Formula & Space group & Case & Method & Remark & Result & observed \\
\hline
tetragonal TlInSe$_{2}$ & - & Mg atom occupying a Tl lattice site (Mg$_{\mathrm{Tl}}$), Mg doping level: 25% & DFT-PBEsol & - & a 7.992 Å; c-axis length 6.798 Å; average distance from the impurity site to the 10 nearest atoms 3.512 Å; volumetric strain based on volume per atom -0.123 % & - \\
Zn$_{4}$Pb$_{3}$GeO$_{8}$ & - & 2D slab & DFT-PBE & doubtful: the cell and its end members may not have kept one structure & alloy formation energy referenced to the corresponding ZnPbO$_{2}$ and ZnGeO$_{2}$ sheets -16.96 meV per atom & - \\
WMoO4 & - & Nb substituting for Mo in a sheet, 1 in 6 & AM05 & doubtful & cell spin magnetic moment 0.010 μ_B; maximum local spin moment 0.001 μ_B & - \\
rock salt TaC & Fm$\bar{3}$m, #225 & neutral H in an interstitial position (H$_{\mathrm{i}}$), 32-atom simulation cell & DFT-PBEsol & - & maximum change in position of a host atom 0.139 Å & - \\
ZnSnO$_{3}$(001) & C2/m, #12 & 5.9-Å-thick slab & PBE+D3(BJ) & doubtful: it includes the strain energy of another functional's geometry & surface formation energy 0.98 J/m^2 & - \\
W5Re2 & C2/m & - & PET-OMat-S (machine-learned potential) & - & E$_{form}$ 0.07 eV/atom & - \\
FeAlF$_{5}$ & Immm, #71 & - & RPBE & - & maximum local spin moment 3.563 μ_B & - \\
rhombohedral BiFeO$_{3}$ & R3c, #161 & Pb atom occupying a Bi lattice site (Pb$_{\mathrm{Bi}}$), 1/6 substitution & DFT-PBEsol & - & a 5.523 Å; average distance from the impurity site to the 6 nearest atoms 2.529 Å; volumetric strain based on volume per atom -1.337 % & - \\
cristobalite-type BAsO$_{4}$(100) & I$\bar{4}$, #82 & 4.6-Å-thick slab & PBE+D3(BJ) & doubtful: it includes the strain energy of another functional's geometry & surface formation energy 1.40 J/m^2 & - \\
Ba2BiTaO6 & R-3 & Si substituting for Bi, 1 in 4 & HSE06@PBE & - & calculated E$_{LUMO}$ − E$_{HOMO}$ 1.952 eV & - \\
ordered Zr$_{0.25}$Ti$_{0.75}$N(110) & P4/mmm, #123 & 10.8-Å-thick slab & DFT-PBEsol & - & density of states within about 0.2 eV of the Fermi energy 0.415 states/eV per atom & - \\
ordered Sn$_{0.375}$Ge$_{0.375}$Si$_{0.25}$ & Fmm2, #42 & - & PET-OMat-S (machine-learned potential) & - & volume per atom 27.4 Å3/atom & - \\
NiAuSn$_{2}$(11$\bar{2}$0) & P$\bar{3}$m1, #164 & 10.4-Å-thick slab & RPBE & - & WF 4.36 eV & - \\
rock salt RbH(110) & - & 6.3-Å-thick slab & r2SCAN+rVV10 & doubtful: it includes the strain energy of another functional's geometry & surface formation energy 0.35 J/m^2 & - \\
GeP & C2/m, #12 & 2D slab, layer number N = 1 & PBE+rVV10L & doubtful: the result may owe much to the strain of another method's geometry & VBM depth below vacuum 5.53 eV & - \\
Cu(111) & Fm$\bar{3}$m, #225 & 8.4-Å-thick slab & r2SCAN+D3(BJ) & doubtful: it includes the strain energy of another functional's geometry & surface formation energy 2.00 J/m^2 & Cu (Fm-3m): mean surface energy 1.65 J/m² (solid-vapor) \\